Calculated properties

F migration by the interstitial mechanism in Ti5Si3 in P63/mcm (in the slowest direction, within the (001) plane) was studied in r²SCAN+rVV10 + harmonic transition-state theory on rescaled r²SCAN geometries and vibrations (remark: not checked against measurements), where its common logarithm of the diffusion constant in m² s⁻¹ at 100 °C equals -66.4, its common logarithm of the diffusion constant in m² s⁻¹ at 400 °C equals -39.4, its common logarithm of the diffusion constant in m² s⁻¹ at 800 °C equals -26.8, its diffusion activation energy Q (from the slope of the Arrhenius plot at 400 °C) equals 4.49 eV and its log₁₀ of the diffusivity prefactor in m²/s at 400 °C equals -5.7. Chlorine hopping between interstitial positions in tantalum hemicarbide in P3̄m1 (Cl replacing C at rest, the C atom expelled, D along [001] (slowest direction)) was studied in RPBE + harmonic transition-state theory on rescaled r²SCAN geometries and vibrations (remark: not checked against measurements; the lowest interstitial has a host atom off its site, which may take a high barrier to reach; in the undisturbed crystal it would dissolve less, bind to vacancies more strongly and perhaps move faster; one saddle of the network is mostly a move of host atoms, with an assumed prefactor; one hop wasn't confirmed by a DFT saddle, so a barrier may be higher; most of the impurity would be trapped at vacancies, so a measured diffusivity would be lower; reaching this path from the most stable site may cost more), where its common logarithm of the diffusion constant in m² s⁻¹ at 100 °C equals -54.6, its common logarithm of the diffusion constant in m² s⁻¹ at 400 °C equals -33.4, its common logarithm of the diffusion constant in m² s⁻¹ at 800 °C equals -23.6, its diffusion activation energy Q (from the slope of the Arrhenius plot at 400 °C) equals 3.52 eV and its log₁₀ of the diffusivity prefactor in m²/s at 400 °C equals -7.0.